Simulation summary

With DFT (PBE), we obtain for MoFeSi2 (space group P2_1) a N(E) within ~0.2 eV of E_F of 0.755 states/eV per atom, a degree of spin polarisation around E_F of 0.99 % and a max. atomic spin moment m_s of 0.661 Bohr magnetons. With DFT (PBE), we obtain for a (001) slab of B20 chromium monosilicide (6.8-Å-thick slab) (remark: doubtful) a N(E) within ~0.2 eV of E_F of 0.893 states/eV per atom. With optB88-vdW, we obtain for palladium diarsenide (space group Pa-3) a N(E) within ~0.4 eV of E_F of 0.262 states/eV per atom. With PET-OMat-S+D3(BJ) (machine-learned potential), we obtain for AsSbS3 (space group C2/m) a bulk elastic modulus of 25 GPa. With DFT (PBEsol), we obtain for Sb substituting for Ge in GeCSi6 (space group R3) (1 in 4) (remark: doubtful) a N(E) within ~0.4 eV of E_F of 0.205 states/eV per atom. With PET-OMAD-S (machine-learned potential), we obtain for In2Ga3P5 (space group Imm2) a bulk elastic modulus of 72 GPa. Calculations on a (010) slab of AuLa (space group Cmcm) (5.7-Å-thick slab) with r2SCAN meta-GGA yield a N(E) within ~0.2 eV of E_F of 1.160 states/eV per atom. Calculations on a (110) slab of VTiGe2Si2 (space group F222) (8.4-Å-thick slab) with DFT (PBE) yield a N(E) within ~0.2 eV of E_F of 0.787 states/eV per atom.